Calculations on a freestanding sheet of rhombohedral BN (1L nanosheet) with rev-vdW-DF2 yield an E_vac − E_VBM of 5.97 eV. With r2SCAN+D3(BJ), we obtain for a sheet of B4N3P (space group R-3m) (3 layers) an average nearest-neighbour interatomic distance of 1.509 Å, a vertical distance between the top and bottom atoms of 9.011 Å and an average spacing between neighboring layers of 3.905 Å. With AM05, we obtain for Bi substituting for Si (site 2 of 3) in Sn3Si3N8 (space group Pm) (1 in 6) (remark: doubtful) a net spin magnetic moment per cell of 0.428 μB and a maximum local spin moment of 0.073 μB. With DFT (PBEsol), we obtain for orthorhombic MgSiN2 (space group Pna21) a ΔH_f of -1.28 eV/atom.